Within RPBE, interstitial H at the Σ11 (113)[1-10] symmetric tilt grain boundary in fluorite CoSi2 (1.07 solute atoms per nm²) (remark: not checked against measurements) is found to have a ΔE$_{seg}$, most stable site, referenced to the like site in bulk CoSi$_2$ (negative for binding) of -0.48 eV.